* a free-standing (010) film of 10 cation layers cut from β (C2/m) Ga2O3, indexed on a 12.2 × 3.0 × 5.8 Å cell, with 4 H2O taken up on each face per 69 Å² cell: r2SCAN+rVV10 (remark: not checked against measurements) mean nearest-neighbor cation–anion distance in cation layer 1 from the surface (two-face average) 1.884 angstrom, mean nearest-neighbor cation–anion distance in cation layer 2 from the surface (two-face average) 1.930 angstrom, mean nearest-neighbor cation–anion distance in cation layer 3 from the surface (two-face average) 1.928 angstrom, mean nearest-neighbor cation–anion distance in cation layer 4 from the surface (two-face average) 1.931 angstrom, mean nearest-neighbor cation–anion distance in cation layer 5 from the surface (two-face average) 1.929 angstrom
* the transition state of the gas-phase silylation Hf(CH3O)4 + Si2H6 → Hf(CH3O)3(SiH3) + SiH3OCH3, singlet path: ωB97X-D3(BJ) length of the Hf-O bond being cleaved 2.23 angstrom, MBO of the breaking Hf–O bond 0.38, Si···Si distance (breaking bond) 2.58 angstrom, Si-Si Mayer bond order (breaking bond) 0.65, Hf-Si distance (forming bond) 2.82 angstrom, Hf–Si Mayer bond order (forming bond) 0.36
* SiO2 (silica) in #152, α-quartz structure, (01-11)[-12-1-3] shear, all other stress components relaxed: r2SCAN meta-GGA (remark: the indices depend on the axes' setting, which may be turned 180° about c from the usual one) Cauchy shear stress at 21% shear strain 6.90 GPa, Cauchy shear stress at 24.5% shear strain 8.47 GPa, Cauchy shear stress at 28% shear strain 10.2 GPa, Cauchy shear stress at 31.5% shear strain 11.7 GPa, Cauchy shear stress at 35% shear strain 13.3 GPa, Cauchy shear stress at 38.5% shear strain 14.6 GPa
* SiClI(ads) → SiI(ads) + Cl(ads) on Si-terminated RhSi(011) (MnP type, axes b < a < c): r2SCAN+rVV10//rev-vdW-DF2 (remark: not checked against measurements) reaction energy with each species adsorbed separately 0.05 eV
* the reaction SiHI3* → SiHI2* + I* on Si-terminated C54-TiSi2(111): harmonic transition-state theory on RPBE//rev-vdW-DF2 300 °C reverse rate constant per site at unit coverages, log10(k/s⁻¹) 0.8, log10 of the reaction probability per gas-surface collision at 300 °C -11.4
* monoclinic hafnium oxide, H(i)–H(i) pair, spin-polarized, total moment 1 μB at charge state +1 and 0 μB at charge state 0, not the lowest-energy structure but a metastable one at charge state 0: HISS + one-dimensional multiphonon theory with HSE06 coupling (remark: one charge is never the lowest (negative U); a lower electronic state was found; near or past the s-wave limit, so it only shows fast capture; such values missed their lab check badly, and real capture can be far faster) electron capture cross section by direct multiphonon emission at 300 K for the defect in charge state +1 3.7e-13 cm²
* amorphous In-Ga-Zn-O (In:Ga:Zn = 3:2:1), Ga atom (neighbours O at 1.82, 1.87, 1.88 and 1.90 Å; nearest metal Zn at 2.99 Å; 2.31 Å from the defect) at an O vacancy (charge +1; the missing O was bonded to 2 In and 2 Ga; nearest metals In at 2.1 Å, Ga at 2.3 Å, In at 2.3 Å, Ga at 2.4 Å and In at 3.0 Å): LAK on r2SCAN geometries (remark: a learned potential made the glass; it may ionize in a larger cell; this form is never the stable one in HSE06) integrated s spin density within the atom's PAW sphere 0.004 electrons, atomic p spin population (PAW sphere) 0.001 electrons, l = 2 spin population in the atom's PAW augmentation sphere 0.003 electrons
* interstitial hydrogen in a monoclinic HfO2(001) stack between TaN(001) electrodes, 1.8 Å from the outermost atomic plane of the electrode at interface 1, 7.5×10¹³ cm⁻²: HSE06 hybrid DFT (remark: one site in one model; includes a wider rearrangement of the stack; not checked against measurements) formation energy with the electron reservoir at the electrode Fermi level and H2 molecules as the atomic reservoir -0.79 eV
* surface V_Si on TiSi(110) (FeB prototype, Si termination), topmost atoms moved to the most favorable positions found, as-cut periodicity retained: RPBE (remark: not checked against measurements; uses lower magnetic states in which it wasn't relaxed; this form of the face wouldn't be stable in equilibrium) effective formation energy (stoichiometric bulk reference, 300 °C) 0.14 eV
* HBr/wz-ZnO(10-10) adsorption system (3.0 molecules nm⁻², initially bare surface), surface area of 1.34 nm² per cell: r2SCAN+rVV10 E_VBM − E_vac for the upper half of the slab -6.74 eV, vacuum-referenced CBM projected on the upper half of the slab -4.99 eV
* clean (110) surface of RuAl, surface Ru atom (bonded to 6 Al and 4 Ru, and to 2 C and Co of the adsorbate; 0.3 Å above the adsorbate-free surface's top heavy atom; one of 2 alike) beside intact adsorbed CoCp2, areal coverage of 1.00 per square nanometer: PBEsol ΔSCF on r2SCAN+rVV10 geometries (remark: its lab check passed, but had no case like this; partly dissociated, with a bond stretched by over 18%; at best metastable, as a reacted form is lower) EB(Ru 3d5/2) − EB(substrate Ru 3d5/2) 0.43 eV
* zinc-blende SiGe in F-43m, vacancy of Ge next to interstitial F, an ordered alloy, charge -2, spin 1/2, about Cs symmetry, nucleus: Si with 4 Ge at 2.41 to 2.45 Å, 2.45 Å from the atom with the most spin, mean of 2 alike: HSE06 hybrid DFT (remark: the isotropic part lacks core polarization) eigenvalue of A(²⁹Si) closest to zero -37.4 MHz, ²⁹Si A-tensor principal component of second-largest magnitude -39.2 MHz, silicon-29 hyperfine interaction along the principal axis of strongest coupling -56.2 MHz
* ZrN (zirconium nitride) in #225, self-supporting film (orientation (111), thickness 1.19 nm), 9 atomic layers thick, Zr-terminated top and bottom, current in the [10-1] direction at 300 K: r2SCAN meta-GGA (remark: not checked against measurements; magnetic here, unlike the bulk, perhaps spuriously) conductance per unit width in the ballistic limit (Fermi energy shifted by -0.2 eV) 9.84 G₀/nm, conductance per unit width in the ballistic limit (Fermi energy shifted by -0.1 eV) 9.32 G₀/nm, conductance per unit width in the ballistic limit (Fermi energy shifted by +0.1 eV) 8.58 G₀/nm, conductance per unit width in the ballistic limit (Fermi energy shifted by +0.2 eV) 9.40 G₀/nm
* near-surface diffusion of atomic H into the W(110) slab, hydrogen at 1.8 atoms per nm², moving from its lowest energy minimum at depths up to 2.15 Å to its lowest at depths of 2.15 to 4.3 Å: r2SCAN+rVV10 on rescaled rev-vdW-DF2 geometries overall activation energy (no ZPE) 0.39 eV
* m-phase ZrO2 with P21/c symmetry, epitaxially strained to the (001) plane of the polar phase at -3% biaxial strain, in its own lowest-energy orientation: r2SCAN meta-GGA (remark: not checked against measurements) relative energy with respect to the ferroelectric Pca2_1 film -43.0 meV per formula unit
* clean Ru(0001), surface Ru atom (bonded to H and 9 Ru, and to Se of the adsorbate; 0.1 Å above the adsorbate-free surface's top heavy atom; one of 2 alike) beside reacted H2Se (split into Se (on Ru) and 2 × H (on Ru)), areal coverage of 0.99 per square nanometer: PBEsol ΔSCF on r2SCAN+rVV10 geometries (remark: its lab check passed, but had no case like this; other products may be lower) Ru 3d5/2 XPS peak position on a Fermi-referenced binding-energy scale calibrated with one measured line 279.77 eV, EB(Ru 3d5/2) − EB(substrate Ru 3d5/2) -0.23 eV
* wurtzite AlN co-doped with Sr (8.33% of cation sites) and Ge (8.33% of cation sites), fully relaxed, single Al40Sr4Ge4N48 SQS: HSE06 hybrid DFT (remark: this method missed its lab check) calculated band gap (counting any defect levels) 3.61 eV
* gas-phase dissociation SeH(NMe2) → SeH + NMe2: CCSD(T)//ωB97X-D3(BJ) (remark: not checked against measurements) BDE(0 K) 2.05 eV
* amorphous InGaZnO4, O atom (bonded to 2 In, 1 Ga and 1 Zn; 2.95 Å from the defect) at an O vacancy (charge +2; the missing O was bonded to 2 In and 2 Ga; nearest metals Ga at 2.2 Å, In at 2.3 Å, Ga at 2.3 Å, In at 2.7 Å and Zn at 3.0 Å): r2SCAN meta-GGA (remark: not checked against measurements; a learned potential made the glass; includes a lasting rearrangement of the glass; without the cell's charged background, about 0.2 eV higher per unit of positive charge; with the core hole its sign may differ) initial-state contribution to the O 1s binding energy shift from the average over O atoms in the defect-free film 0.04 eV, initial-state O 1s core-level shift (CLS) from the same atom's binding energy in the pristine structure 0.24 eV
* the reaction CH3CH2CH3* → CH3CH2CH2* + H* on Rh(211): harmonic transition-state theory on RPBE//rev-vdW-DF2 (remark: the reactant is unbound in this method, so this means little) log10(kf/s⁻¹) at 200 °C 7.8, log10(kf/s⁻¹) at 300 °C 8.7, log10(kf/s⁻¹) at 400 °C 9.3
* CdS (cadmium sulfide) in #186, Ca_Cd at the (0001) I2 stacking fault, defect charge of 0: r2SCAN meta-GGA (remark: not checked against measurements) segregation energy at the site closest to the fault plane (negative = bound) 0.030 eV, ΔE_seg (most favorable site near the fault, negative = segregation favored) 0.011 eV, Δγ per 1% of sites (dilute random solution estimate) 0.8 mJ/m²
* an isolated pair of neutral In and W atoms, lowest electronic state found, spin-unrestricted: scalar-relativistic r2SCAN expectation value of the S² operator with the atoms 2.6 Å apart 8.78
* non-crystalline In-Zn oxide of metal composition In:Zn = 1:5, Zn atom (bonded to 4 O; 3.32 Å from the defect) at an O vacancy holding one H (charge +1; as H on metal; the missing O was bonded to 1 In and 4 Zn; nearest metals Zn at 1.8 Å, Zn at 2.2 Å, In at 2.2 Å, Zn at 2.6 Å and Zn at 2.7 Å): r2SCAN meta-GGA (remark: not checked against measurements; a learned potential made the glass; without the cell's charged background, about 0.2 eV higher per unit of positive charge; with the core hole its sign may differ) initial-state contribution to the Zn 1s binding energy shift from the average over Zn atoms in the defect-free film -0.10 eV, initial-state Zn 1s core-level shift (CLS) from the same atom's binding energy in the pristine structure -0.12 eV
* diffusive transport of manganese along the Cu(111)/TiN(111) coincidence interface (TiN terminated by Ti), domain-matched at 4:3 surface unit cells, 30° twist, TiN carrying strains of -2.4% and -2.4%: r2SCAN meta-GGA (remark: this method missed its lab check; an idealized interface) Mn_Cu–V_Cu pair migration barrier along [-101] 0.57 eV, Mn_Cu–V_Cu pair migration barrier along [1-21] 0.57 eV